With r2SCAN+rVV10, we obtain for a Sb atom (in C6H18ClInSbSi2; bonded to 2 Si and In) of the adsorbed product of the step O-InCl2* + Sb(SiMe3)3 → O-InCl(Sb(SiMe3)2)* + SiMe3Cl (earlier: InCl3 monomer binds at O-H and loses Cl as HCl) on α-cristobalite SiO₂(101) with 4.9 Q³ silanols/nm² (surface coverage 0.61 nm⁻²) (remark: the product may have lower forms) a shortest Sb-Si bond distance of 2.59 angstrom, a longest Sb–Si bond of 2.62 angstrom, a Sb–In bond length of 2.72 angstrom and a height relative to the topmost heavy atom of the surface before adsorption of 2.4 angstrom.